Calculations on the gas-phase dissociative electron attachment e⁻ + Si(NH2)(NMe2)3 → Si(NH2)(NMe2)2⁻ + NMe2 with PBE0-D3(BJ)//ωB97X-D3(BJ) (remark: not checked against measurements) yield a thermochemical threshold energy at 0 K of 3.17 eV.

Calculations on the gas-phase ion-pair formation e⁻ + GaHMeCl → GaHMe⁺ + Cl⁻ + e⁻ with CCSD(T)//ωB97X-D3(BJ) (remark: not checked against measurements) yield a thermochemical threshold energy at 0 K of 7.57 eV.

Calculations on the gas-phase DEA reaction WO2Cl2 + e⁻ → WOCl2 + O⁻ with PBE0-D3(BJ)//ωB97X-D3(BJ) (remark: not checked against measurements; a ground state's spin is unsure) yield a thermochemical threshold energy at 0 K of 5.53 eV.

With B2GP-PLYP-D3(BJ)//ωB97X-D3(BJ), we obtain for the gas-phase dissociative electron attachment e⁻ + InMe2(Me-amd) → InMe(Me-amd)⁻ + CH3 (Me-amd: N,N'-dimethylacetamidinato) (remark: not checked against measurements) a thermochemical threshold energy at 0 K of 1.52 eV.

Calculations on the reaction VCl3(NCO)(g) + e⁻ → VCl3(g) + NCO⁺(g) + 2e⁻ with ωB97M-V//ωB97X-D3(BJ) (remark: not checked against measurements) yield a thermochemical threshold energy at 0 K of 14.65 eV.

With CCSD(T)//ωB97X-D3(BJ), we obtain for the gas-phase EI fragmentation C2HF + e⁻ → [C2F]⁺ + H + 2e⁻ (parent molecule: fluoroacetylene) a thermochemical threshold energy at 0 K of 16.95 eV.

With CCSD(T)//ωB97X-D3(BJ), we obtain for the gas-phase electron-impact dissociative ionization CH3CHF2 + e⁻ → H⁺ + CH3CF2 + 2e⁻ (parent molecule: 1,1-difluoroethane) a thermochemical threshold energy at 0 K of 17.90 eV.

With PBE0-D3(BJ)//ωB97X-D3(BJ), we obtain for the gas-phase electron-impact dissociative ionization SbOCl3 + e⁻ → SbOCl2⁺ (rearranged) + Cl + 2e⁻ (remark: not checked against measurements) a thermochemical threshold energy at 0 K of 11.91 eV.

Calculations on RuBr(CO)3⁻ formation from gaseous RuBr(CO)4 by electron-induced dipolar dissociation with loss of CO⁺ with PBE0-D3(BJ)//ωB97X-D3(BJ) (remark: not checked against measurements) yield a thermochemical threshold energy at 0 K of 12.36 eV.

With ωB97M-V//ωB97X-D3(BJ), we obtain for the gas-phase ion-pair formation e⁻ + SiMe2(OSiMe3)2 → (CH3)2SiOSi(CH3)2OSi(CH3)3⁺ + CH3⁻ + e⁻ (parent molecule: octamethyltrisiloxane) (remark: not checked against measurements) a thermochemical threshold energy at 0 K of 9.46 eV.

Calculations on the gas-phase dissociative electron attachment e⁻ + Ti(NMe2)2(OH) → Ti(NMe2)(OH) + NMe2⁻ with r2SCAN-D4//ωB97X-D3(BJ) (remark: not checked against measurements) yield a thermochemical threshold energy at 0 K of 3.05 eV.

With ωB97M-V//ωB97X-D3(BJ), we obtain for the gas-phase electron-impact dissociative ionization BeI2 + e⁻ → I⁺ + BeI + 2e⁻ (remark: not checked against measurements) a thermochemical threshold energy at 0 K of 14.35 eV.

With CCSD(T)//ωB97X-D3(BJ), we obtain for the gas-phase dissociative ionization e⁻ + CH2OMe → CH3OCH + H⁺ + 2 e⁻ (parent molecule: methoxymethyl radical) (remark: not checked against measurements) a thermochemical threshold energy at 0 K of 16.99 eV.

Calculations on the gas-phase dissociative ionization e⁻ + TiCp(OH)3 → TiCp(OH)2 + OH⁺ + 2 e⁻ with B2GP-PLYP-D3(BJ)//ωB97X-D3(BJ) (remark: not checked against measurements) yield a thermochemical threshold energy at 0 K of 17.04 eV.

Calculations on CrBr(g) + e⁻ → Cr⁻(g) + Br(g) with CCSD(T)//ωB97X-D3(BJ) (remark: not checked against measurements; includes a large, rough spin-orbit shift) yield a thermochemical threshold energy at 0 K of 2.68 eV.

With r2SCAN-D4//ωB97X-D3(BJ), we obtain for the gas-phase dissociative ionization e⁻ + InCl3(NHMe2) → InCl2(NHMe2)⁺ + Cl + 2 e⁻ (remark: not checked against measurements) a thermochemical threshold energy at 0 K of 10.85 eV.

With B2GP-PLYP-D3(BJ)//ωB97X-D3(BJ), we obtain for the gas-phase dissociative ionization e⁻ + As(SiMe3)Cl2 → AsCl2 + SiMe3⁺ + 2 e⁻ (remark: not checked against measurements) a thermochemical threshold energy at 0 K of 8.94 eV.

Calculations on the gas-phase dissociative ionization e⁻ + NiHF → NiF⁺ + H + 2 e⁻ with ωB97M-V//ωB97X-D3(BJ) (remark: not checked against measurements) yield a thermochemical threshold energy at 0 K of 11.98 eV.

With r2SCAN-D4//ωB97X-D3(BJ), we obtain for the gas-phase ion-pair formation e⁻ + HfH3 → HfH2⁺ + H⁻ + e⁻ (remark: not checked against measurements) a thermochemical threshold energy at 0 K of 9.59 eV.

Calculations on the gas-phase dissociative electron attachment e⁻ + Ir(MeCp)(C2H4) → Ir(C2H4)⁻ + MeCp with B2GP-PLYP-D3(BJ)//ωB97X-D3(BJ) (remark: not checked against measurements; a ground state's spin is unsure) yield a thermochemical threshold energy at 0 K of 3.69 eV.

Calculations on the gas-phase dissociative ionization e⁻ + AlMe2Ph → AlMe2⁺ + Ph + 2 e⁻ with PBE0-D3(BJ)//ωB97X-D3(BJ) (remark: not checked against measurements) yield a thermochemical threshold energy at 0 K of 10.04 eV.

With r2SCAN-D4//ωB97X-D3(BJ), we obtain for the gas-phase dissociative ionization e⁻ + CoCl2(PMe3) → CoCl2⁺ + PMe3 + 2 e⁻ (remark: not checked against measurements) a thermochemical threshold energy at 0 K of 11.44 eV.

Calculations on the gas-phase dissociative electron attachment e⁻ + AlMe2I → AlMe2⁻ + I with PBE0-D3(BJ)//ωB97X-D3(BJ) (remark: not checked against measurements) yield a thermochemical threshold energy at 0 K of 2.94 eV.

With r2SCAN-D4//ωB97X-D3(BJ), we obtain for the gas-phase dissociative electron attachment e⁻ + Ni(OH)(Me-amd) → Ni(OH)⁻ + Me-amd (Me-amd: N,N'-dimethylacetamidinato) (remark: not checked against measurements; a ground state's spin is unsure) a thermochemical threshold energy at 0 K of 2.60 eV.